{"formula": "Ag2ZnSiTe4", "sg": "I-4", "xc": "r²SCAN+rVV10", "mean electron mass [m_e]": 0.12}
{"formula": "Ag2MgGeSe4", "sg": "I-4", "xc": "DFT (r2SCAN)", "mean electron mass [m_e]": 0.14}
{"formula": "Sn2SrTe3", "sg": "P-3m1", "xc": "MS0", "mean electron mass [m_e]": 0.18}
{"formula": "KLaO2", "sg": "P63/mmc", "xc": "r²SCAN+D3(BJ)-ATM", "mean electron mass [m_e]": 0.98}